First-principles data

MgZnO2 [P63mc, hexagonal], at p = 1.5 GPa by DFT (r2SCAN) -> relative volume variation -1.024 %
Ge4SF6 [R3, rhombohedral], at p = 4.5 GPa by r2SCAN+D3(BJ) -> relative volume variation -15.37 %
TiNbWAl [P4mm, tetragonal], at p = 5 GPa by DFT (r2SCAN) -> relative volume variation -2.787 %
Cs2PbF6 [P-3m1, trigonal], at p = 1.5 GPa by DFT (r2SCAN) -> relative volume variation -5.149 %
MgZn2O3 [I-4m2, tetragonal], at p = 6 GPa by DFT (r2SCAN) -> relative volume variation -3.798 %
Rb2KAu3Bi2 [R-3m, rhombohedral], at p = 2 GPa by DFT-PBEsol -> relative volume variation -7.928 %
ScAlN2 [R-3m], at 12 GPa by DFT (r2SCAN) -> relative volume variation -4.492 %
Cd2GeSiAs4 [I-4, tetragonal], at p = 1.5 GPa by hybrid DFT (HSE06) -> relative volume variation -2.183 %